Calculated properties

lithium vanadium hydride LiVH₂ [C2/m] / r²SCAN / density: 3.24 g/cm³ / energy above competing phases: 78 meV/atom / cohesive energy: 3.00 eV/atom / states at Fermi level: 0.18 per eV per atom
calcium scandium aluminum oxide Ca₂ScAlO₅ [Cc] / r²SCAN / density: 3.35 g/cm³ / cohesive energy: 6.31 eV/atom
MgZrN2 [R-3m] / r²SCAN / density: 5.21 g/cm³ / energy above competing phases: 12 meV/atom
Mg-Pt-Bi compound MgPt₂Bi [Fm3̄m] / r²SCAN / density: 13.94 g/cm³ / cohesive energy: 4.22 eV/atom / states at Fermi level: 0.22 per eV per atom
chromium osmium oxide Cr₂OsO₆ [P4₂/mnm] / r2SCAN+U / density: 7.10 g/cm³
Li₂Fe₃TeO₈ [C2/m] / r2SCAN+U / density: 4.63 g/cm³ / energy above competing phases: 63 meV/atom
titanium vanadium oxide Ti₂VO₆ [C2/m] / r2SCAN+U+rVV10 / density: 4.20 g/cm³ / energy above competing phases: 50 meV/atom
Cs₄Mo₂O₇(O₂) [P1], non-spin-polarized / r2SCAN+U / density: 4.27 g/cm³
Lu7Pd2Te2 [Imm2] / GGA-PBE / density: 9.90 g/cm³ / energy above competing phases: -15 meV/atom / cohesive energy: 4.57 eV/atom / states at Fermi level: 0.83 per eV per atom
titanium niobium tungsten carbide TiNb₃WC₅ [R3m] / GGA-PBE / density: 8.70 g/cm³ / energy above competing phases: 65 meV/atom / cohesive energy: 7.87 eV/atom / states at Fermi level: 0.37 per eV per atom
iron fluoride Fe₅F₁₂ [Cmmm] / r2SCAN+U / density: 3.88 g/cm³ / energy above competing phases: 44 meV/atom
gadolinium lutetium scandium oxide GdLu₂ScO₆ [P1̄] / GGA-PBE / density: 7.64 g/cm³ / energy above competing phases: 5 meV/atom / cohesive energy: 7.00 eV/atom
Ta-Os compound TaOs [Pm3̄m] / GGA-PBE / density: 19.02 g/cm³ / energy above competing phases: 70 meV/atom / cohesive energy: 8.47 eV/atom / states at Fermi level: 1.27 per eV per atom
CoO(OH) [P6₃mc] / r2SCAN+rVV10 / density: 5.02 g/cm³ / energy above competing phases: -22 meV/atom / cohesive energy: 4.54 eV/atom; vs experimental value: CoO(OH) (NaHF2 type, R-3m): density = 4.92 g/cm³ (X-ray density, X-ray powder diffraction)
SbAsP₂Se₆ [P1] / vdW-DF-cx / density: 4.94 g/cm³ / energy above competing phases: 31 meV/atom
chromium vanadium oxide CrVO₅ [Cc] / r2SCAN+U / density: 3.19 g/cm³
MgTiSeCl₃ [P3m1] / r2SCAN+U+rVV10 / density: 3.14 g/cm³ / energy above competing phases: 33 meV/atom
manganese nickel gallium hydride MnNi₂GaH [P4/mmm] / r²SCAN / density: 8.08 g/cm³ / energy above competing phases: 71 meV/atom / cohesive energy: 3.78 eV/atom / states at Fermi level: 0.45 per eV per atom
CsTmS2 [R-3m] / r2SCAN+rVV10 / density: 5.48 g/cm³ / energy above competing phases: -94 meV/atom
FeP2O7 [P21] / r²SCAN / density: 3.11 g/cm³ / cohesive energy: 5.13 eV/atom
Li-Mg-Rh compound LiMg₂Rh [Fm3̄m] / r²SCAN / density: 4.13 g/cm³ / energy above competing phases: -37 meV/atom / cohesive energy: 2.97 eV/atom / states at Fermi level: 0.33 per eV per atom
AlWO4 [C2/m] / r²SCAN / density: 7.69 g/cm³ / energy above competing phases: -16 meV/atom / cohesive energy: 6.53 eV/atom; vs experimental value: density = 7.69 g/cm³ (single crystal)
Lu-Ru-Be compound LuRu₃Be₂ [P6/mmm] / r²SCAN / density: 9.64 g/cm³ / cohesive energy: 5.34 eV/atom / states at Fermi level: 0.66 per eV per atom
Mg(OH)₂·H₂O [P1] / vdW-DF-cx / density: 2.01 g/cm³